Calculated properties

VN (P-6m2), dissolved Al, rich limits set by the pure elements or spontaneous vacancies, ignoring other compounds | optB86b-vdW on r²SCAN geometries (remark: the same calculation in r2SCAN missed its lab check; a structure wasn't relaxed in its final electronic state; this route is in doubt) | equilibrium activation energy Q for diffusion via V vacancies in the V-rich limit, measured from its lowest-energy site: 6.79 eV | equilibrium E_a for N-vacancy-assisted diffusion from the ground-state site, V-rich: 7.60 eV | equilibrium E_a for V-vacancy-assisted diffusion from the ground-state site, N-rich: 4.06 eV | Q (V_N mechanism, equilibrium, N-rich, from the most stable site): 15.81 eV